We ran DFT (LDA) on rhombohedral Pb3Bi2Se6 (R-3m, no. 166) and found that its formation energy is -0.47 eV per atom.
When hexagonal SrZrSe2 (P6_3/mmc, no. 194) is calculated with MS1, the formation energy is -1.53 eV per atom.
When trigonal HfNb3Si2C6 (P3m1, no. 156) is calculated with WC, the formation energy is 0.06 eV per atom.
We ran GAM on rhombohedral Zn3Ga (R-3m, no. 166) (remark: doubtful: it relaxed to a cell whose proportions differ from the given one's by over 8%) and found that its formation energy is -0.05 eV per atom.